Calculated properties

Calculations on KCeCo₂O₆ (space group P4/mmm) with MACE-MPA-0 (machine-learned potential) yield a VRH shear modulus G of 62.00 GPa, a VRH Young's modulus of 162.3 GPa, an elastic constant C11 of 177.2 GPa, an elastic constant C12 of 85.31 GPa, an elastic constant C13 of 129.0 GPa and an elastic constant C33 of 330.4 GPa.

With PET-OMAD-S (machine-learned potential), we obtain for ordered HgS₀.₈Se₀.₂ (space group I4̄m2) a VRH shear modulus G of 13.64 GPa, a VRH Young's modulus of 37.84 GPa, an elastic constant C11 of 80.76 GPa, an elastic constant C12 of 35.72 GPa, an elastic constant C13 of 51.37 GPa and an elastic constant C33 of 64.66 GPa.

With PET-OMAD-S+D3(BJ) (machine-learned potential), we obtain for Cd3Bi2S2Cl8 (space group C2/m) a VRH shear modulus G of 12.93 GPa, a VRH Young's modulus of 34.60 GPa, a Poisson's ratio (Hill) of 0.338, a longitudinal sound speed in the polycrystalline material of 3.263 km/s, a transverse wave speed c_T in a polycrystalline solid of 1.613 km/s and a Debye temperature from elastic constants of 185.4 K.

Calculations on ZrWS₄ (space group P6̄m2) with GFN1-xTB (tight binding) (remark: doubtful: it relaxed to a cell whose proportions differ from the given one's by over 8%) yield a VRH shear modulus G of 24.42 GPa, a VRH Young's modulus of 64.28 GPa, an elastic constant C11 of 148.7 GPa, an elastic constant C12 of 57.89 GPa and an elastic constant C13 of 18.47 GPa.

Calculations on La2VAlO6 (space group P4/mmm) with PET-OMat-S (machine-learned potential) yield a VRH shear modulus G of 88.99 GPa, a VRH Young's modulus of 228.0 GPa, an elastic constant C11 of 305.8 GPa, an elastic constant C12 of 115.8 GPa, an elastic constant C13 of 111.2 GPa and an elastic constant C33 of 276.4 GPa.

Calculations on InMnCl₃ (space group R3m) with GGA-PBEsol (remark: not the ground state) yield a VRH shear modulus G of 15.24 GPa, a VRH Young's modulus of 39.83 GPa, an elastic constant C11 of 57.17 GPa, an elastic constant C12 of 25.65 GPa, an elastic constant C13 of 23.91 GPa and an elastic constant C33 of 48.69 GPa.

Calculations on NbMoN₂ (space group P3m1) with SevenNet-l3i5 (machine-learned potential) yield a VRH shear modulus G of 116.7 GPa, a VRH Young's modulus of 312.4 GPa, an elastic constant C11 of 456.5 GPa, an elastic constant C12 of 257.4 GPa, an elastic constant C13 of 202.0 GPa and an elastic constant C33 of 680.1 GPa.

With GFN1-xTB (tight binding), we obtain for zinc blende Si₀.₅Ge₀.₅ a VRH shear modulus G of 38.87 GPa, a VRH Young's modulus of 99.67 GPa, an E − E(Pmma) of 17.65 meV per atom, a Poisson's ratio (Hill) of 0.282 and a Vickers hardness (empirical model) of 5.869 GPa.

Calculations on Y₃AlO₆ (space group R3) with MACE-MPA-0 (machine-learned potential) yield a VRH shear modulus G of 68.28 GPa, a VRH Young's modulus of 177.9 GPa, an elastic constant C11 of 277.1 GPa, an elastic constant C12 of 136.7 GPa, an elastic constant C13 of 92.48 GPa and an elastic constant C33 of 194.4 GPa.

With PET-MAD-S 1.6+D3(BJ) (machine-learned potential), we obtain for In₇NP₆ (space group Imm2) a VRH shear modulus G of 33.26 GPa and a VRH Young's modulus of 86.60 GPa.

With PET-OMAD-S (machine-learned potential), we obtain for HfNb₇N₈ (space group Pmmm) a VRH shear modulus G of 155.9 GPa and a VRH Young's modulus of 400.7 GPa.

Calculations on In6P2NAs3 (space group P31m) with GGA-PBE (remark: doubtful) yield a VRH shear modulus G of 26.36 GPa, a VRH Young's modulus of 68.78 GPa, an elastic constant C11 of 94.23 GPa, an elastic constant C12 of 46.74 GPa, an elastic constant C13 of 32.13 GPa and an elastic constant C33 of 117.9 GPa.